{"formula": "aluminum tantalate", "sg": "#13", "xc": "PBEsol", "total-energy difference E − E_P-4m2 [meV per atom]": -190.6}
{"formula": "CdZnSe2", "sg": "R3m", "xc": "PBE", "total-energy difference E − E_P-4m2 [meV per atom]": 11.22}
{"formula": "M-type yttrium tantalate", "xc": "PBEsol", "total-energy difference E − E_P-4m2 [meV per atom]": -195.6}
{"formula": "ordered Cd0.5Zn0.5Te", "sg": "#160", "xc": "Stillinger-Weber (force field)", "total-energy difference E − E_P-4m2 [meV per atom]": 4.91}